Simulation summary

Formula & Case & Method & Remark & Energy of the activated complex relative to the free gas and the bare glass [eV] & Activation energy relative to the molecule's lowest-energy state next to the bond [eV] \\
\hline
amorphous SiO2 & reaction Si-O + CH3OH → Si-OCH3 + H-O of one molecule with one Si-O bond, at one 1.62 Å bond picked for a low product, with the attacked Si bonded to 4 O, and the leaving O to 2 Si at an angle of 143° to the bond & rev-vdW-DF2 on r2SCAN+rVV10 geometries & barely checked against measurements; a learned potential made the glass; probably about 0.2 eV too low, to judge by coupled cluster on molecules & 0.63 & 0.96 \\